## In8 Mg1 (100) (I4/mmm), terminated by half a plane of MgIn₂, with 3 In beneath
r²SCAN results
average surface stress (f_xx + f_yy)/2 (positive in tension): 0.7 N/m

## Fe1 Ni2 (001) (C2/m), terminated by half a plane of Ni, with Fe beneath
r²SCAN results
average surface stress (f_xx + f_yy)/2 (positive in tension): 1.9 N/m

## Mo5 W4 (310) (I4/mmm), W₂Mo-terminated, with 3 Mo beneath
r²SCAN results
average surface stress (f_xx + f_yy)/2 (positive in tension): 3.0 N/m

## F6 Ti1 V1 (210) (Fm3̄m), terminated by F (out of TiVF₄), with half a plane of F, TiVF₃ (out of TiVF₄) and 2 F beneath
r2SCAN+U results
average surface stress (f_xx + f_yy)/2 (positive in tension): -0.2 N/m

## YScPd (Pnma), (100) surface, ending in Pd over Sc
r²SCAN results
average surface stress (f_xx + f_yy)/2 (positive in tension): 0.8 N/m

## Ca6Ga2O (P21/c), (010) surface, ending in Ca over Ca and Ga
r²SCAN results
average surface stress (f_xx + f_yy)/2 (positive in tension): 0.7 N/m

## Ag6CoF12 (R-3), (10-11) surface, ending in 2 F over Ag
r²SCAN results
average surface stress (f_xx + f_yy)/2 (positive in tension): -0.4 N/m

## C1 Pd1 V2 (101̄1) (R3̄m), terminated by half a plane of Pd, with V beneath
r²SCAN results
average surface stress (f_xx + f_yy)/2 (positive in tension): 1.6 N/m

## Hf3ZrBN3 (Pm-3m), (110) surface, ending in half a plane of Hf2N2 over HfZrBN
r²SCAN results
average surface stress (f_xx + f_yy)/2 (positive in tension): 1.5 N/m

## HfZrCuSi4 (Cmcm), (110) surface, ending in Hf over Si
r²SCAN results
average surface stress (f_xx + f_yy)/2 (positive in tension): 0.9 N/m

## half-Heusler HoAuPb (100), terminated by half a plane of Au, with HoPb beneath
r²SCAN results
average surface stress (f_xx + f_yy)/2 (positive in tension): 0.4 N/m

## N6 Nb5 (0001) (P6₃/mcm), terminated by half a plane of Nb, with 3 N beneath
r²SCAN results
average surface stress (f_xx + f_yy)/2 (positive in tension): -0.1 N/m

## Br4 K1 Tl1 (010) (Pnna), terminated by half a plane of K, with Br beneath
r2SCAN+rVV10 results
average surface stress (f_xx + f_yy)/2 (positive in tension): -0.1 N/m

## B2 Co3 Lu1 (112̄0) (P6/mmm), terminated by half a plane of Co, with LuCoB₂ beneath
r²SCAN results
average surface stress (f_xx + f_yy)/2 (positive in tension): -2.6 N/m

## BaSn2O3 (C2/c), (111) surface, ending in Sn over Ba
r²SCAN results
average surface stress (f_xx + f_yy)/2 (positive in tension): 0.4 N/m

## EuHg (Pm-3m), (111) surface, ending in half a plane of Hg over Eu
r²SCAN results
average surface stress (f_xx + f_yy)/2 (positive in tension): 0.6 N/m

## Ba6Pd2Ag (P-31m), (0001) surface, ending in half a plane of Ag over 3 Ba
r²SCAN results
average surface stress (f_xx + f_yy)/2 (positive in tension): -0.1 N/m

## Bi1 Ca1 Cu1 Se3 (001) (P2₁/m), Se-terminated, with BiSe beneath
r2SCAN+rVV10 results
average surface stress (f_xx + f_yy)/2 (positive in tension): 1.5 N/m

## Ge2 Ir2 Ta1 (031) (Pnnm), Ir₂Ge-terminated, with Ta beneath
r²SCAN results
average surface stress (f_xx + f_yy)/2 (positive in tension): 3.2 N/m

## SrHfPt (P4/nmm), (103) surface, ending in Sr over Pt (out of HfPt), Hf (out of HfPt) and Sr
r²SCAN results
average surface stress (f_xx + f_yy)/2 (positive in tension): 0.6 N/m

## Fe1 La3 S7 Si1 (101̄0) (P6₃), terminated by half a plane of Fe, with S beneath
r²SCAN results
average surface stress (f_xx + f_yy)/2 (positive in tension): 0.3 N/m

## ErPdTl (P-62m), (10-10) surface, ending in half a plane of ErPdTl over Tl
r²SCAN results
average surface stress (f_xx + f_yy)/2 (positive in tension): 0.7 N/m

## Al1 Pt2 Zn1 (101) (P4/mmm), terminated by half a plane of Zn, with Pt beneath
r²SCAN results
average surface stress (f_xx + f_yy)/2 (positive in tension): 3.8 N/m

## P1 S4 Sn1 Tl1 (110) (Pna2₁), Tl-terminated, with S beneath
r2SCAN+rVV10 results
average surface stress (f_xx + f_yy)/2 (positive in tension): 0.1 N/m

## Ag2 F7 K3 (010) (Ccce), F-terminated, with K beneath
r²SCAN results
average surface stress (f_xx + f_yy)/2 (positive in tension): 0.4 N/m

## In1 Mg1 Te3 Y1 (010) (Cmcm), In-terminated, with 2 Te beneath
r2SCAN+rVV10 results
average surface stress (f_xx + f_yy)/2 (positive in tension): 0.2 N/m

## Ir1 Sn1 Y1 (100) (Pnma), Y-terminated, with Sn beneath
r²SCAN results
average surface stress (f_xx + f_yy)/2 (positive in tension): 1.4 N/m

## Ba1 Sr1 Zn3 (0121) (Cmcm), Ba-terminated, with 2 Zn (out of Sr₂Zn₆), Ba, half a plane of Sr₂Zn₆, Ba, Sr₂Zn₄ (out of Sr₂Zn₆) and Ba beneath
r2SCAN+rVV10 results
average surface stress (f_xx + f_yy)/2 (positive in tension): 0.2 N/m

## Rb5InPb8 (R-3m), (0001) surface, ending in half a plane of Rb over Pb
r²SCAN results
average surface stress (f_xx + f_yy)/2 (positive in tension): -0.2 N/m

## α-PdBi₂ (010), terminated by half a plane of PdBi₂, with PdBi₂ beneath
r²SCAN results
average surface stress (f_xx + f_yy)/2 (positive in tension): 0.7 N/m

## gamma-CuTi-type ZrAg (100), ZrAg-terminated, with ZrAg beneath
r²SCAN results
average surface stress (f_xx + f_yy)/2 (positive in tension): 2.1 N/m

## LaAsS (Pnma), (001) surface, ending in LaS over As
r²SCAN results
average surface stress (f_xx + f_yy)/2 (positive in tension): 0.8 N/m